With HISS, we obtain for a substitutional fluorine impurity (F_O) in low-density (5.53 g cm⁻³) amorphous InGaZnO4 (O site, defect-free cell: d(O–Ga) = 1.86 Å, d(O–Zn) = 1.94 Å, d(O–In) = 2.32, 2.40 Å) (remark: a learned potential made the glass; not checked against measurements; one site in one model) a reaction energy of filling the O vacancy (negative if favourable) (from ½F2, charge 0 when empty and +1 when filled, Fermi level at the conduction band minimum) of -4.44 eV and a reaction energy of filling the O vacancy (negative if favourable) (from ½F2, charge +2 when empty and +1 when filled, Fermi level at the conduction band minimum) of -5.11 eV.